1. HgZnSe2 (space group #160), +0.8% isotropic strain within the (11-20) plane: Stillinger-Weber (force field) energy relative to the unstrained cell 0.951 meV/atom, mean in-plane stress, positive in tension 0.753 GPa